formula; case; method; remark; C_Q(¹¹⁵In) [MHz]
amorphous InGaZnO₄ with a low mass density of 5.24 g cm⁻³; "In atom (bonded to 5 O; 2.57 Å from the defect) at interstitial H (charge +1; as a hydroxyl; nearest metals Zn at 2.4 Å, In at 2.6 Å, Zn at 2.6 Å, Zn at 2.8 Å and In at 2.9 Å)"; LAK on r²SCAN geometries; "such values missed their lab check, which had only other elements; a learned potential made the glass"; 243